Computed values

With BLYP, we obtain for TaNb4VN6 (P-6) a heat of formation of -1.28 eV per atom. With MACE-MPA-0+D3(BJ) (machine-learned potential), we obtain for ReWNbS6 (Cm) a heat of formation of -0.90 eV per atom. With GGA-PBEsol, we obtain for ordered Si0.5Sn0.5 (Pmm2) a heat of formation of 0.15 eV per atom. In experiments on SnO2 (tetragonal, P42/mnm), the formation enthalpy is -580.7 kJ/mol (298 K). Calculations on SnO2 (P3221) with MACE-MPA-0 (machine-learned potential) yield a heat of formation of -1.48 eV per atom. Calculations on Sn3CGe2 (P3m1) with GGA-PBE (remark: doubtful: it includes the strain energy of another functional's geometry) yield a heat of formation of 0.49 eV per atom. Calculations on Ni2SbTe2 (P63/mmc) with rev-vdW-DF2 yield a heat of formation of -0.28 eV per atom. Calculations on TiTaSi2 (P-6m2) with SCAN yield a heat of formation of -0.35 eV per atom. Calculations on YOI (P4/nmm) with SevenNet-l3i5+D3(BJ) (machine-learned potential) yield a heat of formation of -2.92 eV per atom. Calculations on Mo2VTiS8 (P-1) with PET-OMat-S (machine-learned potential) (remark: doubtful: it includes the strain energy of another functional's geometry) yield a heat of formation of -0.82 eV per atom. With revPBE, we obtain for ordered GaAl0.5In0.5O3 (R3) (remark: doubtful: it includes the strain energy of another functional's geometry) a heat of formation of -1.83 eV per atom. With PBE+D3, we obtain for ordered Sr0.25Ca0.75O (C2/m) (remark: doubtful: it includes the strain energy of another functional's geometry) a heat of formation of -2.96 eV per atom. With MACE-MPA-0 (machine-learned potential), we obtain for ZrW2TaSe6S2 (Pm) (remark: doubtful: it includes the strain energy of another functional's geometry) a heat of formation of -0.80 eV per atom. With GGA-PBE, we obtain for Ti2CaPbO6 (I-42m) a heat of formation of -2.67 eV per atom. Calculations on ordered Hf0.8Zr0.2N (I4/mmm) with optB86b-vdW yield a heat of formation of -1.98 eV per atom. Calculations on BiSbSeTe2 (Pm) with PET-OMAD-S+D3(BJ) (machine-learned potential) yield a heat of formation of -0.21 eV per atom. Calculations on ordered Sn0.5Ge0.5O2 (I41md) with PBE+D3(BJ) yield a heat of formation of -1.53 eV per atom.